Compound  System  Theory  Remark  Isotropic ²⁷Al hyperfine coupling a [MHz]  Axial ²⁷Al hyperfine coupling b (A∥ = a + 2b) [MHz]
wurtzite aluminum nitride  beryllium-germanium pair (Be_Al–Ge_Al), charge +1, spin 1/2, about C1 symmetry, nucleus: Al with 4 N at 1.86 to 1.90 Å, 1.88 Å from the atom with the most spin  r2SCAN on HSE06 geometries  the isotropic part lacks core polarization  -28.4  0.88
theta-alumina  fluorine-hydrogen pair (F_O–Hᵢ), charge -1, spin 1/2, on the O site with 3 Al at a mean 1.83 Å, about C1 symmetry, nucleus: Al with 6 O at 1.79 to 2.03 Å, 3.24 Å from the atom with the most spin  DD-PBE0 on HSE06 geometries  this charge is never the stable one; the isotropic part lacks core polarization  66.9  2.71